Within PBEsol on HSE06 geometries, Ir on Ga's site in wurtzite GaN in P63mc (charge +1, spin 1/2, about Cs symmetry, nucleus: Ga with 4 N at 1.93 to 1.99 Å, 3.13 Å from the atom with the most spin, mean of 2 alike) is found to have a ⁶⁹Ga quadrupole coupling constant of 14.3 MHz and an integrated spin magnetization in the atom's Voronoi volume of 0.001 electrons.